Computed values

PBEsol+DMFT run on Co2Ge (P4/nmm), aluminum at the germanium position (Al_Ge), 1 of 8 replaced finished: largest lasting moment of a d shell in the paramagnet = 0.490 μB, largest instantaneous moment of a d shell = 1.466 μB
PBEsol+DMFT run on HfTa5Mn6 (Cmmm), (010) surface, 12.9 Å film finished: largest lasting moment of a d shell in the paramagnet = 1.058 μB, largest instantaneous moment of a d shell = 2.219 μB, mass enhancement of the quasiparticles = 1.714
PBEsol+DMFT run on FePd5Sb (P4/mmm) finished: largest lasting moment of a d shell in the paramagnet = 3.056 μB, largest instantaneous moment of a d shell = 3.148 μB
PBEsol+DMFT run on Sr2TiTaO6 (Fm-3m), scandium at the strontium position (Sc_Sr), 1 of 8 replaced finished: largest lasting moment of a d shell in the paramagnet = 0.208 μB, largest instantaneous moment of a d shell = 1.291 μB
PBEsol+DMFT run on Cr3MoFe2 (Amm2) finished: largest lasting moment of a d shell in the paramagnet = 1.479 μB, largest instantaneous moment of a d shell = 2.200 μB
PBEsol+DMFT run on Hf3Fe2Cu (P4/mmm) finished: largest lasting moment of a d shell in the paramagnet = 0.220 μB, largest instantaneous moment of a d shell = 1.674 μB
PBEsol+DMFT run on Ni7RhPd2 (C2) finished: largest lasting moment of a d shell in the paramagnet = 0.483 μB, largest instantaneous moment of a d shell = 1.243 μB, mass enhancement of the quasiparticles = 2.242
PBEsol+DMFT run on VNi7 (Fm-3m), W substituting for V, 1 in 4 finished: largest lasting moment of a d shell in the paramagnet = 0.367 μB, largest instantaneous moment of a d shell = 1.942 μB
PBEsol+DMFT run on CsCl-type CoSi (Pm-3m) finished: largest lasting moment of a d shell in the paramagnet = 0.262 μB, largest instantaneous moment of a d shell = 1.314 μB
PBEsol+DMFT run on Fe2Pt2Ni5 (C2/m), (001) surface, 6.2 Å slab finished: largest lasting moment of a d shell in the paramagnet = 2.771 μB, largest instantaneous moment of a d shell = 2.923 μB
PBEsol+DMFT run on Ca2Nb3O8 (C2/m), Ta substituting for Nb (site 2 of 2), 1 in 6 finished: largest lasting moment of a d shell in the paramagnet = 0.341 μB, largest instantaneous moment of a d shell = 1.488 μB
PBEsol+DMFT run on Na2NiGaF7 (Imma) (remark: not the ground state) finished: largest lasting moment of a d shell in the paramagnet = 1.926 μB, largest instantaneous moment of a d shell = 1.945 μB
PBEsol+DMFT run on MnIr2Al3 (P4/mmm), Hg substituting for Al (8-fold site), 1 in 12 finished: largest lasting moment of a d shell in the paramagnet = 2.510 μB, largest instantaneous moment of a d shell = 2.934 μB
PBEsol+DMFT run on Ti2ZrNi4Si4 (Immm) finished: largest lasting moment of a d shell in the paramagnet = 0.105 μB, largest instantaneous moment of a d shell = 1.600 μB, mass enhancement of the quasiparticles = 1.179
PBEsol+DMFT run on TaMn2Ga (P4/mmm), vanadium at the tantalum position, 1 of 8 replaced finished: largest lasting moment of a d shell in the paramagnet = 1.391 μB, largest instantaneous moment of a d shell = 2.352 μB
PBEsol+DMFT run on VPd3 (P63/mmc), Pt substituting for Pd, 1 in 18 finished: largest lasting moment of a d shell in the paramagnet = 1.455 μB, largest instantaneous moment of a d shell = 2.337 μB